DFT results

Task: estimate the HSE06 result for Br5RbYb2 (I4/mcm, #140).
Answer: calculated E_g 3.5 eV